Computed values

MgCl2(10-14), top Mg atom (originally bonded to 5 Cl) carrying 2 CNCH3, 1.56 nm² cell by r2SCAN+rVV10 (remark: a state may be metastable) → atoms-in-molecules (AIM) Bader charge of Mg 1.74 e, total Bader charge of the ligands 0.00 e, outward displacement of the Mg atom 0.29 Å, smallest bond length linking the magnesium atom to the surface 2.42 Å, number of bonds still linking the Mg atom to the surface 4
clean MgO(100), top Mg atom (originally bonded to 5 O) carrying 2 dmae (the surface has 2 H on its O atoms; dmae = 2-dimethylaminoethoxide), 1.41 nm² supercell by r2SCAN+rVV10 (remark: a state may be metastable; crowded by its periodic images) → atoms-in-molecules (AIM) Bader charge of Mg 1.74 e, total Bader charge of the ligands -1.79 e, outward displacement of the Mg atom 1.09 Å, smallest bond length linking the magnesium atom to the surface 1.96 Å, number of bonds still linking the Mg atom to the surface 2